DFT results

- VBaO2S [Pmm2], +1.5% uniaxial strain along [010]: rev-vdW-DF2 calculated band gap 0.0 eV
- cadmium germanium nitride [P3m1], at 3 GPa: PBE volume 14 Å³ per atom